Compound, Symmetry, System, Functional, Remark, Result
cubic Cr2 W1, Fd-3m, "Ti_Cr center, 1 in 16", MS-B86bl, -, density of states within about 0.4 eV of the Fermi energy 1.149 states/eV per atom
rhombohedral Ga2 Mg2 Pt3, R-3m, "neutral C_i center, 28-atom cell", mBEEF, -, density of states within about 0.4 eV of the Fermi energy 0.289 states/eV per atom
triclinic C7 Hf1 Nb2 Ta4, P-1, -, HISS, -, density of states within about 0.4 eV of the Fermi energy 0.232 states/eV per atom
TiWPt2Si4, P4/mmm, "neutral Pt vacancy (next to 2 Pt, 8 Si and 4 W), 32-atom cell", r²SCAN-L, -, density of states within about 0.4 eV of the Fermi energy 0.512 states/eV per atom
L12 VPd3, -, "Be_Pd center, 1 in 24", DFT (PBEsol), -, density of states within about 0.4 eV of the Fermi energy 0.975 states/eV per atom; degree of spin polarisation around E_F 79.85 %; highest spin moment of any atom 1.519 μB
monoclinic Pd3 Pt1 Sb1, C2/m, "neutral V_Pt center, 30-atom cell", DFT (PBEsol), -, density of states within about 0.4 eV of the Fermi energy 0.675 states/eV per atom
tetragonal Ga1 Si2 Y2, P4/mbm, "neutral V_Y center, 30-atom cell", DFT (PBEsol), -, density of states within about 0.4 eV of the Fermi energy 0.383 states/eV per atom
Ba2SrMnO6, Fm-3m, -, DFT (PBEsol), -, density of states within about 0.4 eV of the Fermi energy 0.668 states/eV per atom; degree of spin polarisation around E_F 55.17 %; highest spin moment of any atom 1.135 μB
hexagonal Ag1 Cu1 Zr1, P-6m2, "neutral V_Zr center, 36-atom cell", GAM, -, density of states within about 0.4 eV of the Fermi energy 0.724 states/eV per atom
tetragonal Mg1 Mn1 Si1, P4/nmm, "neutral V_Mn center, 24-atom cell", hybrid DFT (HSE06), -, density of states within about 0.4 eV of the Fermi energy 0.314 states/eV per atom; degree of spin polarisation around E_F 7.23 %; total magnetization of the cell 20.95 μB; highest spin moment of any atom 3.239 μB
orthorhombic Rh5 Ti1, Cmmm, -, HISS, -, density of states within about 0.4 eV of the Fermi energy 0.611 states/eV per atom
tetragonal Ba2 Nb1 O6 Ti1, P4/mmm, "neutral O_i center, 30-atom cell", DFT (r2SCAN), -, density of states within about 0.4 eV of the Fermi energy 0.131 states/eV per atom
elpasolite Rb2NaTiF6, -, "S_F center, 1 in 24", r²SCAN+D3(BJ), "doubtful: the cells may differ in a second way, such as a distortion that only some of them made, so their differences needn't come from the stated change", density of states within about 0.4 eV of the Fermi energy 0.249 states/eV per atom
orthorhombic Ir4 Mg1 Sb3 Sr2, C222, -, HSEsol, -, density of states within about 0.4 eV of the Fermi energy 0.388 states/eV per atom
orthorhombic F7 K1 Ti2, Cmmm, -, vdW-DF2, -, density of states within about 0.4 eV of the Fermi energy 0.379 states/eV per atom; degree of spin polarisation around E_F 97.41 %; highest spin moment of any atom 0.900 μB
cubic C1 Co3 Ga1, Pm-3m, "Si_C center, 1 in 7", DFT (PBEsol), -, density of states within about 0.4 eV of the Fermi energy 0.949 states/eV per atom